1. MgBeSn2P4 (I-4): DFT-LDA electron effective mass 0.24 mₑ
2. Ca2SiO4 (P21/m): DFT (PBEsol) electron effective mass 0.45 mₑ
3. In₂CdSe₂Te₂ (C2): DFT (PBEsol) electron effective mass 0.09 mₑ
4. GaSbO₄ (P2₁/c): DFT (PBEsol) electron effective mass 0.22 mₑ
5. Pb₂MgS₃ (Immm): AM05 electron effective mass 0.25 mₑ
6. CdB2GeO6 (R-3): DFT (PBEsol) electron effective mass 0.48 mₑ
7. Zn₂CdMgS₄ (Cm): DFT (r2SCAN) electron effective mass 0.21 mₑ
8. CuAl3As2Te2 (P-4m2): optB88-vdW electron effective mass 0.39 mₑ
9. BeCd3Se2Te2 (Fmm2): DFT (r2SCAN) electron effective mass 0.13 mₑ
10. InZnCsCl₆ (P312): DFT (r2SCAN) electron effective mass 0.79 mₑ
11. Al₇PSb₆ (I4̄m2): DFT (PBEsol) electron effective mass 0.21 mₑ
12. CaLi₂OS (P4/mmm): r2SCAN+D4 electron effective mass 0.46 mₑ
13. CdMg₃O₄ (Pmm2): DFT (r2SCAN) electron effective mass 0.32 mₑ
14. Y2LuAlO6 (R-3): r2SCAN+D3(BJ)-ATM electron effective mass 0.58 mₑ
15. AgCaPO₄ (I4̄): hybrid DFT (HSE06) electron effective mass 0.57 mₑ
16. Li₃Fr₂I₂Br₃ (C2/m): DFT (PBEsol) electron effective mass 0.30 mₑ
17. HgCd₂STe₂ (Cm): TASK electron effective mass 0.11 mₑ
18. MgCdZnTe2Se (C2): PBEsol+D3(BJ) electron effective mass 0.11 mₑ
19. PbZrBa₂O₆ (Fm3̄m): TM electron effective mass 0.38 mₑ
20. GaInSSe (Cm): optB88-vdW electron effective mass 0.10 mₑ
21. IrNaS₂ (R3m): HLE17 electron effective mass 0.47 mₑ
22. InLiGeF₆ (P312): DFT (PBEsol) electron effective mass 0.59 mₑ
23. Sr3AsCl3 (Pm-3m): DFT-LDA electron effective mass 0.37 mₑ
24. Cd₄BeTe₅ (I4̄): hybrid DFT (HSE06) electron effective mass 0.12 mₑ
25. CaThI4Br2 (C2): rev-vdW-DF2 electron effective mass 1.38 mₑ
26. Zn₂KRbP₂ (P3̄m1): TASK electron effective mass 0.50 mₑ
27. TiBaAs₂O₈ (P3̄): hybrid DFT (HSE06) electron effective mass 2.31 mₑ
28. NaIBr₆ (R3̄): vdW-DF-C09 (remark: doubtful) electron effective mass 1.38 mₑ
29. Na2LiSb (P63/mmc): DFT (PBEsol) electron effective mass 0.11 mₑ
30. PdRbKH₂ (Cmcm): DFT (PBEsol) electron effective mass 0.31 mₑ
31. CsK2In2I5 (C2/m): DFT (r2SCAN) electron effective mass 0.59 mₑ
32. MgCu₂Sr₂O₂Se₂ (I4/mmm): hybrid DFT (HSE06) electron effective mass 0.22 mₑ